{"compound": "1L-GeSe/1L-WS2", "method": "r²SCAN+rVV10 with HSE06 band edges", "electron barrier from the lower sheet into the upper [eV]": 0.601}
{"compound": "1L-GaSe/1L-GaTe", "method": "r²SCAN+rVV10 with HSE06 band edges", "electron barrier from the lower sheet into the upper [eV]": 0.166}